Calculated properties

1T-ZrTe2 (P-3m1), Ca substituting for Zr, 1 in 9
functional: HSE06
remark: doubtful
density of states within about 0.4 eV of the Fermi level: 0.212 states/eV per atom

Zr$_2$CuAs$_4$ (zirconium copper arsenide) (P-4m2, tetragonal), neutral Cu-site vacancy (V$_{Cu}$), 28-atom cell
functional: HSE06
density of states within about 0.4 eV of the Fermi level: 0.191 states/eV per atom

Zr-V-Sn compound ZrV$_6$Sn$_4$ (C2/m, monoclinic)
functional: r²SCAN
density of states within about 0.4 eV of the Fermi level: 0.569 states/eV per atom

ordered TaWSe$_{3.5}$Te$_{0.5}$ (Pm, monoclinic)
functional: r2SCAN+rVV10
density of states within about 0.4 eV of the Fermi level: 0.419 states/eV per atom

Ag-Zn compound Ag$_4$Zn (C2/m, monoclinic), In substituting for Zn (In$_{Zn}$), 1 in 7
functional: vdW-DF2
density of states within about 0.4 eV of the Fermi level: 0.265 states/eV per atom

Co-Cu-Al compound CoCu$_2$Al$_4$ (R-3m, rhombohedral), neutral antisite Al on the Cu sublattice (Al$_{Cu}$), 28-atom cell
functional: r2SCAN+rVV10
density of states within about 0.4 eV of the Fermi level: 0.388 states/eV per atom
spin polarisation near the Fermi level: -24.00 %
net spin moment of the cell: 3.58 μB
largest spin moment on one atom: 1.046 μB

TiHf$_2$C$_2$N (P3m1, trigonal), neutral Ti-site vacancy (V$_{Ti}$), 24-atom cell
functional: r²SCAN
density of states within about 0.4 eV of the Fermi level: 0.211 states/eV per atom

ordered TiMoS$_{3.5}$Te$_{0.5}$ (P3m1, trigonal)
functional: v2-sregTM
density of states within about 0.4 eV of the Fermi level: 0.341 states/eV per atom
spin polarisation near the Fermi level: 15.88 %
largest spin moment on one atom: 0.468 μB

Ru-Rh-Al compound RuRh$_2$Al$_3$ (P4/mmm, tetragonal), Pb substituting for Al (Pb$_{Al}$) (8-fold site), 1 in 12
functional: LDA
density of states within about 0.4 eV of the Fermi level: 0.299 states/eV per atom

Cu$_2$HgSnSeTe$_3$ (Cm, monoclinic), As substituting for Se (As$_{Se}$), 1 in 4
functional: HSE06
density of states within about 0.4 eV of the Fermi level: 0.203 states/eV per atom

Pd3Bi2S2 (I213), Sn substituting for Bi, 1 in 8
functional: r²SCAN
density of states within about 0.4 eV of the Fermi level: 0.272 states/eV per atom

Hf$_2$Mn$_3$Ge (hafnium manganese germanide) (R-3m, rhombohedral), neutral Hf-site vacancy (V$_{Hf}$), 24-atom cell
functional: AM05
density of states within about 0.4 eV of the Fermi level: 1.262 states/eV per atom
net spin moment of the cell: 0.001 μB
largest spin moment on one atom: 0.002 μB

Ti-Ta-Co compound Ti$_3$TaCo$_8$ (P-4m2, tetragonal), Fe substituting for Co (Fe$_{Co}$) (site 1 of 2), 12.5% Fe
functional: PBEsol
density of states within about 0.4 eV of the Fermi level: 1.353 states/eV per atom
spin polarisation near the Fermi level: -12.01 %
net spin moment of the cell: 3.188 μB
largest spin moment on one atom: 1.401 μB

Pt-Zn-Al compound Pt$_6$Zn$_8$Al (R-3, rhombohedral)
functional: PBEsol
density of states within about 0.4 eV of the Fermi level: 0.382 states/eV per atom

Co-Pt-Al compound Co$_4$PtAl$_5$ (P4/mmm, tetragonal), neutral antisite Co on the Al sublattice (Co$_{Al}$) (site 3 of 3), 40-atom cell
functional: r2SCAN+rVV10
density of states within about 0.4 eV of the Fermi level: 0.361 states/eV per atom
spin polarisation near the Fermi level: 9.48 %
net spin moment of the cell: 10.68 μB
largest spin moment on one atom: 2.223 μB

ordered Nb$_2$In$_{0.5}$Ga$_{0.5}$B (P-6m2, hexagonal), Pb substituting for In (Pb$_{In}$), 1 in 4
functional: WC
density of states within about 0.4 eV of the Fermi level: 0.350 states/eV per atom

MnPt3 (P63/mmc)
functional: r²SCAN
density of states within about 0.4 eV of the Fermi level: 0.765 states/eV per atom
spin polarisation near the Fermi level: 14.46 %
largest spin moment on one atom: 4.051 μB
observed: MnPt3 (phase not stated): ordered moment 3.6 μB (for Mn, 77 K, atomically ordered)

Mg7Zn (P-6m2), neutral Mg-on-Zn antisite, 48-atom cell
functional: PBEsol
remark: doubtful
density of states within about 0.4 eV of the Fermi level: 0.339 states/eV per atom

ordered Sn$_{0.2}$Ge$_{0.8}$ (C2/m, monoclinic)
functional: HSE06
remark: doubtful
density of states within about 0.4 eV of the Fermi level: 0.085 states/eV per atom

Li$_2$InSbSe$_4$ (I-4m2, tetragonal)
functional: WC
density of states within about 0.4 eV of the Fermi level: 0.155 states/eV per atom

Pd$_2$NiTe$_6$ (palladium nickel telluride) (P-31m, trigonal)
functional: HSE06
density of states within about 0.4 eV of the Fermi level: 0.379 states/eV per atom

ordered Zr$_2$Al$_{0.25}$In$_{0.75}$ (Imm2, orthorhombic)
functional: N12
density of states within about 0.4 eV of the Fermi level: 1.004 states/eV per atom
energy of mixing from Zr2In and Zr2Al in the P63/mmc structure: 3.244 meV/atom

Hf4TaNb3N8 (Pm)
functional: HISS
density of states within about 0.4 eV of the Fermi level: 0.165 states/eV per atom

Hf-Pd-Ag compound Hf$_2$PdAg$_3$ (P4mm, tetragonal), neutral Ag-site vacancy (V$_{Ag}$) (next to 4 Ag, 5 Hf and 1 Pd), 24-atom cell
functional: r²SCAN
density of states within about 0.4 eV of the Fermi level: 0.423 states/eV per atom